Simulation summary

| crystal | symmetry | theory | lowest Γ-point phonon frequency excluding acoustic modes (imaginary reported as negative) [cm^-1] |
|---|---|---|---|
| GaAl2Sb3 (gallium aluminum antimonide) | P3m1 | PBE | 47.93 |